First-principles data

Ru (P63/mmc), Te on Ru's site at the top of the slip by 1/3[-12-10] on (10-10); DFT-r2SCAN; Q_Bader(Te), site nearest the fault plane: 0.16 e; d_min(Te–X) at the site nearest the fault plane, X = any neighboring atom: 2.567 Å; Bader charge on Te in the bulk-like region far from the fault: 0.16 e; Te nearest-neighbour distance far from the fault plane: 2.702 Å; V_rel (far from the fault): 6.3 Å³
Nb (Im3̄m, #229), substitutional Te on the Nb site at the maximum of the generalized stacking fault energy (GSFE) curve for 1/2[11̄1] slip on the (110) plane; DFT-r2SCAN; Q_Bader(Te), site nearest the fault plane: -1.11 e; d_min(Te–X) at the site nearest the fault plane, X = any neighboring atom: 2.847 Å; Bader charge on Te in the bulk-like region far from the fault: -1.09 e; Te nearest-neighbour distance far from the fault plane: 2.921 Å; V_rel (far from the fault): 2.6 Å³
GaSb (F-43m), Te on Sb's site at the intrinsic stacking fault on (111), charge +1; DFT-r2SCAN; Q_Bader(Te), site nearest the fault plane: -0.56 e; d_min(Te–X) at the site nearest the fault plane, X = any neighboring atom: 2.764 Å; Bader charge on Te in the bulk-like region far from the fault: -0.55 e; Te nearest-neighbour distance far from the fault plane: 2.762 Å
zinc oxide ZnO (P6₃mc, #186), Te_O at the (101̄0) IDB* inversion domain boundary, in the q = 0 charge state; DFT-r2SCAN; Q_Bader(Te), site nearest the fault plane: -0.68 e; d_min(Te–X) at the site nearest the fault plane, X = any neighboring atom: 2.46 Å; Bader charge on Te in the bulk-like region far from the fault: -0.65 e; Te nearest-neighbour distance far from the fault plane: 2.468 Å; V_rel (far from the fault): 21.0 Å³
Ge (Fd3̄m, #227), substitutional Te solute on the Ge site at a coherent (111) twin boundary, in the q = 0 charge state; DFT-r2SCAN (remark: the charge may not stay on the guest); Q_Bader(Te), site nearest the fault plane: -0.20 e; d_min(Te–X) at the site nearest the fault plane, X = any neighboring atom: 2.748 Å; Bader charge on Te in the bulk-like region far from the fault: -0.20 e; Te nearest-neighbour distance far from the fault plane: 2.746 Å; V_rel (far from the fault): 21.6 Å³
Ag (Fm3̄m, #225), substitutional Te on the Ag site at the maximum of the generalized stacking fault energy (GSFE) curve for 1/6[112̄] slip on the (111) plane; DFT-r2SCAN; Q_Bader(Te), site nearest the fault plane: -0.19 e; d_min(Te–X) at the site nearest the fault plane, X = any neighboring atom: 2.917 Å; Bader charge on Te in the bulk-like region far from the fault: -0.18 e; Te nearest-neighbour distance far from the fault plane: 2.973 Å; V_rel (far from the fault): 11.7 Å³
GaP (F-43m), Te on P's site at the intrinsic stacking fault on (111), charge +1; r2SCAN (VASP); Q_Bader(Te), site nearest the fault plane: -0.5 e; minimum Te–Ga separation for the site nearest the fault plane: 2.649 Å; Te off-site displacement (site nearest the fault plane): 0.01 Å; Bader charge on Te in the bulk-like region far from the fault: -0.5 e; minimum Te–Ga distance far from the fault plane: 2.645 Å; off-site shift Δr(Te) at a site remote from the fault: 0.00 Å
Rh (Fm3̄m, #225), tellurium replacing rhodium at the intrinsic stacking fault on the (111) plane; DFT-r2SCAN; Q_Bader(Te), site nearest the fault plane: 0.45 e; d_min(Te–X) at the site nearest the fault plane, X = any neighboring atom: 2.727 Å; Bader charge on Te in the bulk-like region far from the fault: 0.44 e; Te nearest-neighbour distance far from the fault plane: 2.724 Å; V_rel (far from the fault): 6.1 Å³
Al (Fm3̄m, #225), (111) cleavage with Te replacing Al atoms at the fracture plane, 3.63 Te atoms/nm² (1 per 4 primitive in-plane cells), charge-neutral supercell, cleavage plane between atomic layers 2.30 Å apart, Te in the crystal prior to cleavage; DFT-r2SCAN (remark: the guests' form in the crystal is probably only metastable); QTAIM atomic charge q(Te): -1.74 e; shortest Te-Al interatomic distance: 2.82 Å; sheet-normal dilatation: 0.23 Å
Cu (Fm3̄m, #225), tellurium replacing copper at the intrinsic stacking fault on the (111) plane; DFT-r2SCAN; Q_Bader(Te), site nearest the fault plane: -0.15 e; d_min(Te–X) at the site nearest the fault plane, X = any neighboring atom: 2.619 Å; Bader charge on Te in the bulk-like region far from the fault: -0.15 e; Te nearest-neighbour distance far from the fault plane: 2.618 Å; V_rel (far from the fault): 13.4 Å³
Ir (Fm-3m), Te on Ir's site at the coherent twin boundary on (111); DFT-r2SCAN; Q_Bader(Te), site nearest the fault plane: 0.72 e; d_min(Te–X) at the site nearest the fault plane, X = any neighboring atom: 2.768 Å; Bader charge on Te in the bulk-like region far from the fault: 0.72 e; Te nearest-neighbour distance far from the fault plane: 2.756 Å; V_rel (far from the fault): 5.9 Å³